DFT results

DFT-r2SCAN gives LiSbTeO6 [P-31c] a net spin moment of 0.0 Bohr magnetons per atom.